First-principles data

With transition-state theory on HSE06-D3(BJ)//r2SCAN+rVV10 with a ωB97M-V cluster correction, we obtain for the etch step (*O)3Si(CF3) + HCl(g) → (*O)3SiCl + CHF3(g) (HCl replacing CF3) on SiO2(101) surface in the α-cristobalite phase with a silanol number of 4.9 OH/nm² (single silanols) (in-plane cell area of 1.63 nm²) (remark: r2SCAN+rVV10 missed its lab check on barriers) a log10 of the rate constant of crossing the barrier in s⁻¹ (from the adsorbed state, 25 °C) of -36.7, a log10 of the rate constant of crossing the barrier in s⁻¹ (from the adsorbed state, 250 °C) of -15.6 and a log10 of the rate constant of crossing the barrier in s⁻¹ (from the adsorbed state, 600 °C) of -4.4.